DFT results

Compound; Space group; Case; Theory; Remark; Result
wurtzite aluminum nitride; -; gold substituting for aluminum, q = +1, spin state 2S = 3; GGA-PBEsol; from a small supercell, whose images affect the defect strongly; "on-site force constant of Au along the softest direction 9.8 eV/Å²; middle eigenvalue of the on-site force-constant matrix of Au 10.1 eV/Å²; on-site force constant of Au along the stiffest direction 10.1 eV/Å²"
sodium interstitial in amorphous Si3N4; -; charge state +1, averaged over cells; HSE06 on r2SCAN geometries; "not checked against measurements; a learned potential made the glass; the guest binds to a flaw of the glass in some cells; a lower path may be missing"; migration barrier over 10 Å from the lowest-energy site 3.27 eV
splitting of surface-bound SiCl2F into surface-bound SiCl2 and one fluorine adatom on the molybdenum/silicon-terminated (110) face of tetragonal MoSi2; -; -; r2SCAN+rVV10//rev-vdW-DF2; not checked against measurements; ΔE of reaction with adsorbates at infinite separation 0.68 eV
gas-phase reaction TiF(OMe)3 → TiF(OMe)2 + OMe; -; -; PBE0-D3(BJ); not checked against measurements; "bond dissociation enthalpy (BDE) at 298 K 376.7 kJ/mol; ΔS_rxn at 298 K and 1 bar 187 J/(mol K)"
reaction Rh(acac)(CO)* → Rh(acac)* + CO* on Al/Rh-terminated RhAl(110); -; acac: acetylacetonate; harmonic transition-state theory on RPBE//rev-vdW-DF2; an earlier saddle may be higher; "log10 of the forward rate coefficient in s⁻¹ at 200 °C 4.7; log10 of the forward rate coefficient in s⁻¹ at 300 °C 6.1; log10 of the forward rate coefficient in s⁻¹ at 400 °C 7.0; log₁₀(k_−1/s⁻¹), reverse step, per site with θ = 1 for each reacting adsorbate, T = 300 °C 8.3"
hexafluoroacetylacetone (enol) adsorbed on bare CoSi2(111), ending in a Si-Co-Si trilayer; -; molecular adsorbate, areal density 0.91 nm⁻²; r2SCAN+rVV10; -; "substrate deformation energy E_def,sub 0.67 eV; deformation energy of the adsorbate 3.05 eV; interaction energy of adsorbate and substrate frozen in their adsorbed geometries -5.29 eV; non-local dispersion part of the adsorption energy -0.69 eV"
α-Al2O3; R-3c; N on O's site next to a vacancy of Al, charge -1, spin 1/2, about C1 symmetry, nucleus: Al with 6 O at 1.84 to 1.96 Å, 2.72 Å from the atom with the most spin; HSE; -; "²⁷Al CQ 3.38 MHz; EFG asymmetry parameter η 0.72; atomic spin population (Voronoi partitioning) 0.009 electrons; s-orbital spin population in the atom's PAW sphere 0.004 electrons; atomic p spin population ρp (PAW sphere) 0.004 electrons; integrated d spin density inside the atomic PAW sphere 0.001 electrons"
HF-adsorbed a-InGaZnO4 (6.0 HF/nm², initially bare surface); -; 1.16 nm² supercell; r2SCAN+rVV10; "a rebuilt layer, which a real surface needn't reach; one patch of a glass that a learned potential made"; number of back bonds broken in the simulation cell 6
OH-terminated amorphous Ta2O5 (4.7 OH nm⁻²); -; reaction O-H* + Ru(tmm)(CO)3 → O-Ru(CO)3(tmm·H)* (Ru(tmm)(CO)3 = tricarbonyl(trimethylenemethane)ruthenium), cell footprint 1.27 nm², gas pressure set to 10 Pa; transition-state theory on optB88-vdW//r2SCAN+rVV10; "r2SCAN+rVV10 missed its lab check on sticking probabilities; a lower path may exist; one patch of a glass that a learned potential made; the slab has a lower form"; "Arrhenius activation energy at 250 °C, relative to the adsorbed state 1.00 eV; log10[k(250 °C)/s⁻¹] for the adsorbed precursor state reacting 3.2; log10(k_−1/s⁻¹) for the reverse step at 250 °C 4.1; log10 of the forward turnover frequency in s⁻¹ at 250 °C, neglecting the reverse reaction -0.9"
N(CH3)2(a) → CH3NCH2(a) + H(a) on Al3Sc(111)-Al/Sc; -; -; harmonic transition-state theory on r2SCAN+rVV10//rev-vdW-DF2; the same calculation in rev-vdW-DF2 missed its lab check on barriers; "log10 of the forward rate coefficient in s⁻¹ at 200 °C 5.5; log10 of the forward rate coefficient in s⁻¹ at 300 °C 6.8; log10 of the forward rate coefficient in s⁻¹ at 400 °C 7.7; log₁₀(k_−1/s⁻¹), reverse step, per site with θ = 1 for each reacting adsorbate, T = 300 °C 1.1"
adlayer of atomic Si on Si-terminated tetragonal WSi2(112); -; supercell area of 1.24 nm²; RPBE//rev-vdW-DF2; "not checked against measurements; the surface itself rearranges"; "ΔEf per adsorbate at 7.2 nm^-2 vs. SiH4(g) and H2(g), mean 0.11 eV; ΔEf per adsorbate at 14.5 nm^-2 vs. SiH4(g) and H2(g), mean 0.18 eV; ΔEf per adsorbate at 16.9 nm^-2 vs. SiH4(g) and H2(g), mean 0.24 eV"
fluorinated (111) surface of cubic bixbyite In2O3, 3.4 F atoms/nm²; -; reaction In(acac)2* + F* → In vacancy + InF(acac)2(g) at a top In atom (originally bonded to 3 O and 3 F), 1.78 nm² supercell; ωB97M-V//r2SCAN+rVV10; "not checked against measurements; a state may be metastable"; etch product desorption energy 5.60 eV
Ge-Si bond breaking by OH⁻(aq) in SiGe modeled as a Ge(OH)2F-SiH3 cluster; -; plus 3 explicit H2O, etchant conc. 1 M, proceeding associatively on a path other than the lowest found; ωB97M-V/C-PCM//B3LYP-D4; "this method missed its lab check; ωB97M-V's barriers for Ge and SiGe are far above those from measured etch rates"; Gibbs free energy barrier at 25 °C (largest rise from the reactants or any preceding minimum) 110.9 kJ/mol
unsupported 8-cation-layer (011) slab cleaved from ferroelectric o-HfO2 (Pca21); -; [001] polar axis, 1×2 in-plane cell, 1 OH⁻ per 74 Å² cell bound to the positive side, each balanced by one H⁺ bound to the negative side; r2SCAN+rVV10; not checked against measurements; "cation interlayer relaxation Δd_1,2 vs. bulk (counted from the P+ surface) -23.9 %; cation interlayer relaxation Δd_2,3 vs. bulk (counted from the P+ surface) 12.9 %; cation interlayer relaxation Δd_3,4 vs. bulk (counted from the P+ surface) -4.4 %; cation interlayer relaxation Δd_4,5 vs. bulk (counted from the P+ surface) 4.3 %; cation interlayer relaxation Δd_5,6 vs. bulk (counted from the P+ surface) -4.0 %; cation interlayer relaxation Δd_6,7 vs. bulk (counted from the P+ surface) 7.5 %"
Si⁺ + OH⁻ ion-pair channel in electron collisions with gas-phase Si(OH); -; -; CCSD(T)//ωB97X-D3(BJ); not checked against measurements; thermodynamic threshold energy at 0 K 11.36 eV
diffusion of chromium atoms along the Σ9 coincidence-site-lattice symmetric tilt boundary (221)[1-10] in fcc gold; -; -; GGA-PBEsol; "the same calculation in r2SCAN missed its lab check; may depend on the cell's width"; "activation energy difference relative to bulk diffusion, along the easiest direction -0.43 eV; Qgb − Qv + E_seg (minimum over directions, E_seg < 0 for segregation) -0.43 eV"